Calculated properties

crystal & case & method & remark & shortest bond from adsorbate Ta to surface Pd [Å] \\
\hline
PDMAT on bare Pd(111) & molecularly adsorbed at 0.95 per nm² & rev-vdW-DF2 & partly dissociated, with a bond stretched by over 18% & 2.85 \\